Computed values

Compound	Symmetry	Case	Functional	Remark	Result
ScRhCoSi2	C2	-1% uniaxial strain along [100]	GGA-PBEsol	-	density of states within about 0.4 eV of the Fermi level 0.506 states/eV per atom; energy relative to the unstrained cell 1.219 meV/atom; uniaxial stress, positive in tension -2.838 GPa
Ru<sub>4</sub>OsCrV<sub>6</sub>	Immm, orthorhombic	-	r²SCAN	-	density of states within about 0.4 eV of the Fermi level 1.081 states/eV per atom
V<sub>5</sub>Ge<sub>3</sub>	P6<sub>3</sub>/mcm, hexagonal	(0001) biaxial strain, ε = -1.5%	GGA-PBEsol	-	density of states within about 0.4 eV of the Fermi level 0.943 states/eV per atom; spin polarisation near the Fermi level -0.68 %; largest spin moment on one atom 0.252 μB; energy relative to the unstrained cell 8.764 meV/atom; mean in-plane stress, positive in tension -7.067 GPa
C8H8Sb2Se2	C2/c	at 3 GPa	EV93	-	density of states within about 0.4 eV of the Fermi level 0.164 states/eV per atom
AmBi	R-3m	-	HSE	-	density of states within about 0.4 eV of the Fermi level 0.785 states/eV per atom; largest spin moment on one atom 6.532 μB
B5AlP5As	P3m1	+3% uniaxial strain along [11-20], other dimensions held	vdW-DF-cx	-	density of states within about 0.4 eV of the Fermi level 0.059 states/eV per atom
MoTaSi<sub>2</sub>C<sub>4</sub>	P3m1, trigonal	ordering with P3m1 symmetry, 20% of pairs unlike	HSE	-	density of states within about 0.4 eV of the Fermi level 0.275 states/eV per atom
Ni<sub>3</sub>Pt<sub>2</sub>CoSi<sub>6</sub>	P4mm, tetragonal	uniaxial [110] strain of -1%	GGA-PBEsol	-	density of states within about 0.4 eV of the Fermi level 0.296 states/eV per atom; energy relative to the unstrained cell 1.164 meV/atom; uniaxial stress, positive in tension -3.014 GPa
VTiO<sub>4</sub>	Pmc2<sub>1</sub>, orthorhombic	(001)-plane biaxial strain: +1.5%, cell clamped out of plane	MS2	-	density of states within about 0.4 eV of the Fermi level 0.112 states/eV per atom; spin polarisation near the Fermi level 97.11 %; largest spin moment on one atom 1.053 μB
SnZn<sub>5</sub>Se<sub>4</sub>Te<sub>2</sub>	Pmm2, orthorhombic	-	BLYP	-	density of states within about 0.4 eV of the Fermi level 0.314 states/eV per atom
GaCr<sub>3</sub>C<sub>2</sub>	P6<sub>3</sub>/mmc, hexagonal	-	GGA-PBEsol	-	density of states within about 0.4 eV of the Fermi level 0.985 states/eV per atom; spin polarisation near the Fermi level 7.35 %; shear modulus (Hill average) 112.9 GPa; Young's modulus (Hill average) 285.8 GPa; elastic constant C11 336.3 GPa; elastic constant C12 107.5 GPa
RuCoPbO6	P312	-	r²SCAN	-	density of states within about 0.4 eV of the Fermi level 0.380 states/eV per atom; spin polarisation near the Fermi level 56.96 %; largest spin moment on one atom 1.145 μB
Nb<sub>2</sub>CoLaO<sub>7</sub>Br	P4/mmm, tetragonal	(001) biaxial strain, ε = -0.75%	AM05	-	density of states within about 0.4 eV of the Fermi level 0.388 states/eV per atom; spin polarisation near the Fermi level -75.49 %; largest spin moment on one atom 2.504 μB
MnBa<sub>3</sub>Sb<sub>2</sub>O<sub>6</sub>	P-3m1, trigonal	-	PBEsol+SOC	-	density of states within about 0.4 eV of the Fermi level 0.211 states/eV per atom; largest spin moment on one atom 4.200 μB; largest orbital moment on one atom, in size 0.006 μB
Mn2Hf2CSi2	I4/mmm	no spin	GGA-PBEsol	-	density of states within about 0.4 eV of the Fermi level 0.873 states/eV per atom; energy relative to the ferromagnetic start 48.75 meV per Mn atom
Ni<sub>3</sub>CoSi<sub>4</sub>	Pmc2<sub>1</sub>, orthorhombic	-	rSCAN	-	density of states within about 0.4 eV of the Fermi level 0.267 states/eV per atom
Sc9Al3N2	P-3m1	-	revTPSS	doubtful: the average over energy may be far from the value at the Fermi level itself, and can even change the other way	density of states within about 0.4 eV of the Fermi level 0.777 states/eV per atom
ordered NiAl<sub>0.5</sub>In<sub>0.5</sub>	Pmma, orthorhombic	+2.4% shear deformation between [010] and [100]	r²SCAN	-	density of states within about 0.4 eV of the Fermi level 0.436 states/eV per atom; energy relative to the unstrained cell 1.440 meV/atom; shear stress 1.269 GPa
TiNiPt2AlGa	Pmm2	Pmm2 order with 0% unlike pairs	r²SCAN	-	density of states within about 0.4 eV of the Fermi level 0.636 states/eV per atom
HfSc<sub>2</sub>Sr<sub>3</sub>O<sub>9</sub>	P-3m1, trigonal	-	rMS-RPBEl	-	density of states within about 0.4 eV of the Fermi level 0.708 states/eV per atom
Ir<sub>3</sub>MnO<sub>8</sub>	R-3m, rhombohedral	uniaxial [11-20] strain of +2%	rev-vdW-DF2	-	density of states within about 0.4 eV of the Fermi level 0.698 states/eV per atom; spin polarisation near the Fermi level 1.56 %; largest spin moment on one atom 2.856 μB; energy relative to the unstrained cell 3.515 meV/atom; uniaxial stress, positive in tension 5.077 GPa
GeIn<sub>4</sub>STe<sub>6</sub>	P-3m1, trigonal	-	r²SCAN	-	density of states within about 0.4 eV of the Fermi level 0.243 states/eV per atom
Mg2Ga	Pnma	-	DFT-LDA	-	density of states within about 0.4 eV of the Fermi level 0.322 states/eV per atom
NiSb<sub>4</sub>Te<sub>7</sub>	P-3m1, trigonal	under 2 GPa	rev-vdW-DF2	doubtful: the average over energy may be far from the value at the Fermi level itself, and can even change the other way	density of states within about 0.4 eV of the Fermi level 0.468 states/eV per atom